{"formula": "wurtzite ZnO", "sg": "P63mc", "case": "zinc-site beryllium, uncharged", "xc": "DFT-PBEsol", "on-site spring constant k_min of beryllium in the most compliant direction [eV/Å²]": 10.8, "middle eigenvalue of the on-site force-constant matrix of Be [eV/Å²]": 10.8, "on-site force constant of Be along the stiffest direction [eV/Å²]": 11.1}